compound & symmetry & theory & heat of formation [eV/atom] & expt. \\
\hline
α-NaAlO2 & R-3m & r²SCAN & -2.8 & NaAlO2 (Pna21): formation enthalpy -2.96 eV/atom (298 K) \\
NbCsO$_2$F$_2$ & Amm2 & r²SCAN & -3.1 & - \\